DFT results

[PBEsol+D3(BJ)] Mg₂Al₂Se₃Te₂ in P3̄m1, 2D sheet, 1-layer slab: ionisation energy = 5.06 eV
[r2SCAN] SbS₂, tellurium dopant on a sulfur site (Te_S) (next to 1 Sb) in a sheet, 1 out of 20 (remark: doubtful): ionisation energy = 5.02 eV
[HSE12s] beryllium diphosphide in P2₁/c, (001) face, slab thickness = 10.3 Å: ionisation energy = 5.58 eV
[rVV10] Ga2TeS in C2/m, sheet, 1 layer: ionisation energy = 5.67 eV
[WC] LaPtAs in I4₁md, (110) face, slab thickness = 8.9 Å: ionisation energy = 3.48 eV
[r2SCAN] AlBN2 in P-4m2, (100) surface, 4.2 Å film: ionisation energy = 5.54 eV
[HISS+SOC] Hg₅S₃Se₂ in C2, (100) face, slab thickness = 4.7 Å: ionisation energy = 6.70 eV
[TPSS] bismuth selenide bromide in P3m1, 2D sheet, 4-layer-thick film (remark: doubtful): ionisation energy = 5.31 eV
[HSE06] PbClBr in Pnma, (110) face, slab thickness = 7.8 Å: ionisation energy = 7.39 eV
[HSE12] germanium(IV) oxide in Pnma, (100) face, slab thickness = 4.8 Å: ionisation energy = 8.85 eV
[HSE06] ZnTe in P6422, (11-20) surface, 9.2 Å film: ionisation energy = 5.18 eV [measured: ZnTe (cubic): ionisation energy 5.76 eV (298 K, photoelectric threshold)]
[PBEsol] In₅N₃P₂ in R3m, (112̄0) face, slab thickness = 3.7 Å: ionisation energy = 5.39 eV